r²SCAN shifted to the HSE06 gap gives monoclinic Pb₂CuNpO₆ (space group C2/m) a refractive index in the long-wavelength limit of 2.39, an electronic dielectric constant of 5.70, an index of refraction n for 589 nm light of 2.50, a birefringence in the long-wavelength limit of 0.039, a Δn(589 nm) of 0.078 and an Abbe number (νd) of 16.
DFT (r2SCAN) predicts that monoclinic Ca₈AgSn₂ (space group C2/m) has a formation energy per atom of -0.43 eV per atom.
DFT (r2SCAN) gives rhombohedral Ti₆WIn (space group R3̄m) an average Bader charge of Ti of 0.74 e, an average Bader charge of W of -2.73 e and an average Bader charge of In of -1.70 e.
DFT (r2SCAN) predicts that tetragonal Mg₅Au₄Zn (space group P4/mmm) has an interband ε2 at 0.5 eV of 77, an interband ε2 at 0.75 eV of 35, an interband ε2 at 1 eV of 36, an interband ε2 at 1.25 eV of 41, an interband ε2 at 1.5 eV of 36 and an interband ε2 at 2 eV of 11.